1. non-crystalline SiO2 with 4.1 surface OH groups per square nanometer, reaction O-[C4H12NSi]* + AlMe2(OiPr) → O-AlMe(OiPr)* + [C4H12NSi]Me (AlMe2(OiPr) = isopropoxodimethylaluminium) at a full inhibitor layer of bis(dimethylamino)dimethylsilane (bound by SiMe2(NMe2)2 + H* → SiC4H12N* + C2H7N; 2.1 per nm²), less one molecule per cell,, in-plane cell area 1.45 nm²: r2SCAN+rVV10 (remark: one patch of a glass that a learned potential made; the reference layer relaxed to a lower form; the slab has a lower form) Bader charge of the reacting O atom at the transition state -1.71 e, Bader charge of the reacting Si atom at the transition state 3.03 e, Bader charge of the reacting Al atom at the transition state 2.52 e, Bader charge of the reacting C atom at the transition state -0.72 e
2. non-crystalline Al2O3 with 7.2 surface OH groups per square nanometer, reaction O-[C3H9Si]* + GaMe3 → O-GaMe2* + [C3H9Si]Me (GaMe3 = trimethylgallium) at a full inhibitor layer of (dimethylamino)trimethylsilane (bound by SiMe3(NMe2) + H* → SiC3H9* + C2H7N; 2.7 per nm²), in-plane cell area 1.11 nm²: r2SCAN+rVV10 (remark: one patch of a glass that a learned potential made; the slab has a lower form) Bader charge of the reacting O atom at the transition state -1.60 e, Bader charge of the reacting Si atom at the transition state 2.96 e, Bader charge of the reacting Ga atom at the transition state 1.49 e, Bader charge of the reacting C atom at the transition state -0.62 e
3. clean (0001) facet of Co, reaction [C5H7O2]* + Ru(tmm)(CO)3 → [C5H7O2]Ru(tmm)(CO)2* + CO (Ru(tmm)(CO)3 = tricarbonyl(trimethylenemethane)ruthenium) at a full inhibitor layer of acetylacetone (enol) (bound by Hacac → C5H7O2* + ½ H2; 2.7 per nm²), in-plane cell area 1.47 nm²: r2SCAN+rVV10 (remark: an unconfirmed saddle) Bader charge of the reacting O atom at the transition state -1.22 e, Bader charge of the reacting Ru atom at the transition state 0.91 e, Bader charge of the reacting C atom at the transition state 1.12 e
4. native cobalt oxide, modelled as wurtzite CoO(0001) with 5.7 bridging OH/nm², reaction O-H* + Ru(tmm)(CO)3 → O-Ru(CO)3(tmm·H)* (Ru(tmm)(CO)3 = tricarbonyl(trimethylenemethane)ruthenium) at a full inhibitor layer of acetic acid (bound by AcOH + OH* → C2H3O2* + H2O; 5.7 per nm²), less one molecule per cell,, in-plane cell area 1.40 nm²: r2SCAN+rVV10 (remark: an unconfirmed saddle) Bader charge of the reacting O atom at the transition state -1.19 e, Bader charge of the reacting H atom at the transition state 0.56 e, Bader charge of the reacting Ru atom at the transition state 0.99 e, Bader charge of the reacting C atom at the transition state -0.11 e
5. non-crystalline HfO2 with 6.7 surface OH groups per square nanometer, reaction O-H* + HfCl4 → O-HfCl3* + HCl at a full inhibitor layer of 2,2,6,6-tetramethyl-3,5-heptanedione (enol) (bound by Hthd + OH* → C11H19O2* + H2O; 1.7 per nm²), less one molecule per cell,, in-plane cell area 1.19 nm²: r2SCAN+rVV10 (remark: an unconfirmed saddle; one patch of a glass that a learned potential made) Bader charge of the reacting O atom at the transition state -1.33 e, Bader charge of the reacting H atom at the transition state 0.37 e, Bader charge of the reacting Hf atom at the transition state 2.58 e, Bader charge of the reacting Cl atom at the transition state -0.38 e
6. disordered RuO2 layer on Ru(0001), with 3.8 OH per nm² (a model of ruthenium's native oxide), reaction O-H* + Ru(tmm)(CO)3 → O-Ru(CO)3(tmm·H)* (Ru(tmm)(CO)3 = tricarbonyl(trimethylenemethane)ruthenium) at a full inhibitor layer of butanethiol (bound by BuSH + OH* → C4H9S* + H2O; 3.8 per nm²), less one molecule per cell,, in-plane cell area 1.57 nm²: r2SCAN+rVV10 (remark: an unconfirmed saddle; one patch of a glass that a learned potential made; the reference layer relaxed to a lower form) Bader charge of the reacting O atom at the transition state -1.11 e, Bader charge of the reacting H atom at the transition state 0.56 e, Bader charge of the reacting Ru atom at the transition state 0.95 e, Bader charge of the reacting C atom at the transition state -0.22 e
7. Pt(111) with 0.9 O per nm² on its terrace, etch step *PtO + *O → PtO2(g) (the Pt is an adatom, and takes O from the terrace), 1.07 nm² cell: r2SCAN+rVV10 (remark: its electronic state is in doubt) Bader charge of the reacting O atom at the transition state -0.76 e
8. clean (110) facet of W, reaction [C5H13O2Si]* + Ru(tmm)(CO)3 → [C5H13O2Si]Ru(tmm)(CO)2* + CO (Ru(tmm)(CO)3 = tricarbonyl(trimethylenemethane)ruthenium) at a full inhibitor layer of trimethoxy(propyl)silane (bound by Si(nPr)(OMe)3 → SiC5H13O2* + CH2O* + ½ H2; 2.0 per nm²), in-plane cell area 1.48 nm²: r2SCAN+rVV10 (remark: an unconfirmed saddle) Bader charge of the reacting O atom at the transition state -1.39 e, Bader charge of the reacting Ru atom at the transition state 0.86 e, Bader charge of the reacting C atom at the transition state 1.18 e
9. amorphous Si3N4 surface with 4.3 NH2 nm⁻² and 4.3 NH nm⁻², reaction [CH3O3S]* + Mo(CO)6 → [CH3O3S]Mo(CO)5* + CO at a full inhibitor layer of methanesulfonic acid (bound by MeSO3H + NH2* → CH3SO3* + NH3; 3.4 per nm²), less one molecule per cell,, in-plane cell area 1.16 nm²: r2SCAN+rVV10 (remark: one patch of a glass that a learned potential made; the slab has a lower form) Bader charge of the reacting O atom at the transition state -1.40 e, Bader charge of the reacting Mo atom at the transition state 1.44 e, Bader charge of the reacting C atom at the transition state 1.15 e
10. non-crystalline Ta2O5 with 4.7 surface OH groups per square nanometer, reaction O-[C5H13O2Si]* + HfCl4 → O-HfCl3* + [C5H13O2Si]Cl at a full inhibitor layer of trimethoxy(propyl)silane (bound by Si(nPr)(OMe)3 + H* → SiC5H13O2* + CH4O; 1.6 per nm²), in-plane cell area 1.27 nm²: r2SCAN+rVV10 (remark: one patch of a glass that a learned potential made; the slab has a lower form) Bader charge of the reacting O atom at the transition state -1.40 e, Bader charge of the reacting Si atom at the transition state 3.15 e, Bader charge of the reacting Hf atom at the transition state 2.54 e, Bader charge of the reacting Cl atom at the transition state -0.76 e